DFT results

According to DFT-r2SCAN, the neutral Zn vacancy (V_{Zn}) in BaSrAg2Zn2 [P-3m1, #164] (24 atoms/cell) has a density of states N(E) averaged over approximately E_F ± 0.4 eV of 0.624 states/eV per atom.
According to DFT-r2SCAN, Si2CSn [Ama2, #40] has a density of states N(E) averaged over approximately E_F ± 0.4 eV of 0.299 states/eV per atom.